In₃SbTe₃ (space group Cm), (010) facet
functional: r2SCAN+rVV10
E_vac − E_CBM (semilocal DFT): 4.50 eV
ionization energy (IE) calculated with a semilocal XC functional: 4.91 eV

Cd₂Mg₂SeTe₃ (space group C2), (111̄) facet
functional: r2SCAN+rVV10
E_vac − E_CBM (semilocal DFT): 3.94 eV
ionization energy (IE) calculated with a semilocal XC functional: 5.90 eV